DFT results

Q: What does DFT-PBEsol give for the band of the bend of OH bonded to Hf and Si (one mode per cell) at the reacting site after the step Hf-O-H* + ZrCl4 → Hf-O-ZrCl3* + HCl (earlier: HfCl4 binds at O-H and loses Cl as HCl, then H2O replaces the grafted group's Cl with OH, releasing HCl (three times)) on α-cristobalite SiO2(101) with 4.9 single silanols per nm² (1.6 nm² cell) (remark: not checked against measurements; the product may have lower forms; rough, from few k-points)?
A: The infrared intensity (per cell, summed over both in-plane directions) is 100 km/mol.